Calculated properties

Calculations on Hf0.75Zr0.25O2:Ga (12.5 cat%) in the monoclinic P21/c phase with compensating V_O on 3.12% of sites (zero pressure, one Hf21Zr7Ga4O62 SQS) with DFT (LDA) yield an ε_r^S (static, mean) of 17.8, a lowest principal static dielectric constant at constant strain of 15.3, an intermediate principal clamped static permittivity ε^S of 18.4 and a largest principal static dielectric constant at fixed strain of 19.8.
Calculations on perovskite SrHfO3 with 1 Zn for Hf and 2 Ta for Hf in 8 formula units (lowest arrangement found, stress-free, space group P-1, pseudocubic axes a ≤ b ≤ c, single domain at 0 K and fixed strain) with r2SCAN+rVV10 with PBEsol's Born charges and ε∞ (remark: this method missed its lab check) yield an average static dielectric constant of 32.3, a static dielectric tensor component ε_aa of 32.1, a b-axis static k value of 33.2 and a zero-frequency relative permittivity for E ∥ c of 31.6.
With r2SCAN+rVV10, we obtain for HfO2 with the monoclinic P21/c structure and dual cation substitution by Al (12.5%) and W (6.25%) (zero pressure, one Hf26Al4W2O64 SQS) an ε_r^S (static, mean) of 19.2, a lowest principal static dielectric constant at constant strain of 14.8, an intermediate principal clamped static permittivity ε^S of 19.1 and a largest principal static dielectric constant at fixed strain of 23.6.
Calculations on ZrO2, tetragonal, S.G. P42/nmc, cation sites 6.25% Mg and 6.25% Mo (zero pressure, one Zr28Mg2Mo2O64 SQS) with DFT-PBEsol (remark: the same calculation in r2SCAN+rVV10 missed its lab check; the tetragonal cell is distorted, and is tetragonal only on average; the cell is held, and may deform if free) yield an ε_r^S (static, mean) of 42.1, a lowest principal static dielectric constant at constant strain of 23.5, an intermediate principal clamped static permittivity ε^S of 43.7 and a largest principal static dielectric constant at fixed strain of 59.2.
With DFT-PBEsol, we obtain for polar orthorhombic (Pca21) Hf0.75Zr0.25O2 with Ti on 3.12% of the cation sites (stress-free, one quasi-random Hf23Zr8TiO64 cell) an ε_r^S (static, mean) of 24.5, a low-frequency dielectric constant along [100], the long axis, at constant strain of 21.6, a strain-clamped static dielectric constant ε_bb of 27.2 and a κ along the polar axis c (static, fixed strain) of 24.6.
With DFT-PBEsol, we obtain for HfO2:Y,Ce (P21/c monoclinic), Y on 6.25% and Ce on 3.12% of cation sites, compensating vacancies on 1.56% of O sites (zero pressure, one Hf29Y2CeO63 SQS) an ε_r^S (static, mean) of 18.9, a lowest principal static dielectric constant at constant strain of 16.0, an intermediate principal clamped static permittivity ε^S of 19.5 and a largest principal static dielectric constant at fixed strain of 21.0.
Calculations on (Zn, Ta) co-doped BaTiO3 perovskite (1 Zn and 2 Ta on Ti sites per 8 f.u.) (lowest-energy configuration found, relaxed at zero stress, space group Cm, pseudocubic axes a ≤ b ≤ c, single domain, clamped, 0 K) with DFT (LDA) (remark: the same calculation in r2SCAN+rVV10 missed its lab check; the cell is polar, so this may be a frozen ferroelectric's response) yield an average static dielectric constant of 73.7, a static dielectric tensor component ε_aa of 77.8, a b-axis static k value of 77.8 and a zero-frequency relative permittivity for E ∥ c of 65.5.
With DFT-PBEsol, we obtain for perovskite LaLuO3 ((111) film at -2% biaxial strain, space group P21/c, pseudocubic axes a ≤ b ≤ c, single domain at 0 K and fixed strain) (remark: not checked against measurements) an average static dielectric constant of 29.1, a static dielectric constant perpendicular to the film of 30.4, a static dielectric tensor component ε_aa of 33.2, a b-axis static k value of 27.1 and a zero-frequency relative permittivity for E ∥ c of 27.1.